Computed values

gas-phase dissociative electron attachment e⁻ + MgH(OiPr) → Mg(OiPr)⁻ + H / ωB97M-V//ωB97X-D3(BJ) (remark: not checked against measurements) / thermochemical threshold at 0 K: 1.78 eV